DFT results

Task: estimate the rVV10 result for Fe3CoPt2 (C2/m).
Answer: density of states within about 0.2 eV of the Fermi level 1.010 states/eV per atom, spin polarisation near the Fermi level -28.38 % and largest spin moment on one atom 2.679 μB

Q: What does mBEEF give for IrO2 (Pa-3) (+3% biaxial strain in the (001) plane)?
A: The density of states within about 0.4 eV of the Fermi level is 0.644 states/eV per atom.